First-principles data

With LC-ωPBE-D3(BJ)/SMD//B3LYP-D4, we obtain for the aqueous cleavage of the Si-Ge bond of Si(GeH3)(OH)2-GeH3 (a cluster model of SiGe) by OH⁻ (1 further explicit water, etchant at 1 mol/L, associative path) (remark: this method missed its lab check; with so few waters the separated reactants lie too high, so the etchant seems too reactive) a relative free energy of the product complex (PC) at 25 °C, with the sum of the isolated reactants set to zero of -111.2 kJ mol⁻¹. Calculations on aqueous-phase Si–F bond scission in SiH3-F by water (aided by HF) (3 additional explicit water molecules, 1 M etchant, associative mechanism) with PBE0-D3(BJ)/SMD//B3LYP-D4 (remark: this method missed its lab check) yield a relative free energy of the product complex (PC) at 25 °C, with the sum of the isolated reactants set to zero of 36.2 kJ mol⁻¹.